{"compound": "polar orthorhombic HfO2", "space_group": "#29", "system": "N–Si complex (N(O)–Si(Hf)), charge 0, spin 1/2, on the O site with 3 Hf at a mean 2.10 Å, about C1 symmetry, nucleus: Hf with 6 O at 2.10 to 2.22 Å and 1 N at 2.24 Å, 2.24 Å from the atom with the most spin", "method": "DD-PBE0 on HSE06 geometries", "remark": "this charge is never the stable one; the electron may be partly the host's own; the isotropic part lacks core polarization", "isotropic ¹⁷⁷Hf hyperfine coupling a [MHz]": -20.7, "axial ¹⁷⁷Hf hyperfine coupling b (A∥ = a + 2b) [MHz]": -0.64}